First-principles data

* ZnCu₂RhBa₄ (P-6m2): r2SCAN+rVV10 energy of formation -0.1 eV/atom
* KUTiTe5 (Pmma): r2SCAN+rVV10 energy of formation -1.0 eV/atom
* Cu₃Ca₂P₄ (Ibam): DFT (r2SCAN) energy of formation -0.7 eV/atom
* C₁₇H₁₃F₅N₂O₂ (P-1): r2SCAN+rVV10 energy of formation -0.4 eV/atom
* Pd₄AcEu (F-43m): DFT (r2SCAN) energy of formation -0.8 eV/atom
* Nb9Te2S3 (P21/m): DFT (r2SCAN) energy of formation -0.7 eV/atom
* Ca12MgZn5 (Immm): DFT (r2SCAN) energy of formation -0.1 eV/atom
* In₂Ag₄Ba (I4/mcm): DFT (r2SCAN) energy of formation -0.2 eV/atom
* PrRe2 (P63/mmc): DFT (r2SCAN) energy of formation 0.1 eV/atom
* RbTlPaBr6 (P-31c): r2SCAN+rVV10 energy of formation -1.6 eV/atom
* Ba₅Sb₂O₁₀ (Cmc2₁): DFT (r2SCAN) energy of formation -2.5 eV/atom
* Mg₃Y₉C₂ (P-3m1): DFT (r2SCAN) energy of formation -0.2 eV/atom
* LaAgIn3 (C2/m): DFT (r2SCAN) energy of formation -0.4 eV/atom
* IrSrTeO₆ (P-31c): DFT (r2SCAN) energy of formation -1.6 eV/atom
* NiRh4Al3 (P4/mmm): DFT (r2SCAN) energy of formation -0.9 eV/atom
* Nb₂Zr₄C₃S₃ (C2/c): DFT (r2SCAN) energy of formation -1.3 eV/atom